BaTi$_{5}$O$_{11}$ (P2$_{1}$/c, monoclinic), V$_\text{Ba}$, in the growth regime where the defect forms most readily
functional: r²SCAN with HSE06 band edges
remark: further charges may be stable
ΔE$_{f}$(q = +3) with the Fermi energy at the VBM: 0.46 eV
ΔE$_{f}$(q = +2) with the Fermi energy at the VBM: 1.46 eV
ΔE$_{f}$(q = +1) with the Fermi energy at the VBM: 2.87 eV
ΔE$_{f}$(q = 0) with the Fermi energy at the VBM: 4.39 eV
ΔE$_{f}$(q = -2) with the Fermi energy at the VBM: 6.63 eV

HgZnTe$_{2}$ (P$\bar{4}$m2, tetragonal), La$_\text{Hg}$, in the growth regime where the defect forms most readily
functional: r²SCAN+rVV10 with HSE06 band edges
ΔE$_{f}$(q = +1) with the Fermi energy at the VBM: 1.17 eV
ΔE$_{f}$(q = 0) with the Fermi energy at the VBM: 2.13 eV
ΔE$_{f}$(q = -1) with the Fermi energy at the VBM: 3.42 eV

TmCuGe (P63/mmc), (10-12) surface, ending in CuGe over 2 Tm
functional: r2SCAN
work function Φ: 3.48 eV

(011)-oriented BiRu$_{2}$O$_{7}$ surface (I2$_{1}$2$_{1}$2$_{1}$, orthorhombic), terminated by half a layer of O, with O, pattern: 1 of 2 that end so beneath
functional: r2SCAN
mean E$_{surf}$: 0.64 J/m²
mean tensile surface stress averaged over in-plane directions: 0.8 N/m